Crystal  System  Functional  Remark  Result
amorphous In-Ga-Zn-O (In:Ga:Zn = 2:1:1)  In atom (with a share of the trapped electrons; neighbours O at 2.11, 2.18, 2.18 and 2.30 Å; nearest metal In at 2.89 Å; 2.71 Å from the defect) at interstitial H (charge -1; as a hydroxyl; nearest metals Ga at 2.4 Å, Ga at 2.7 Å, In at 2.7 Å, Ga at 2.8 Å and Ga at 3.1 Å)  HSE06 ΔSCF on r2SCAN geometries  not checked against measurements; a learned potential made the glass; the structure isn't a minimum in HSE06; it may ionize in a larger cell; metals trap two of the electrons, and in HSE06 such forms are almost never as stable as charge +1; without the cell's charged background, about 0.2 eV higher per unit of positive charge  core-level In 3d binding-energy shift (relative to its element's mean in the defect-free film) -0.41 eV
formation of CHC* and an adsorbed hydrogen atom from C2H2* on silicon-terminated C49-type TiSi2(021) (Miller indices for a < c < b)  -  optB88-vdW//rev-vdW-DF2  not checked against measurements  reaction energy (each species adsorbed separately) 0.12 eV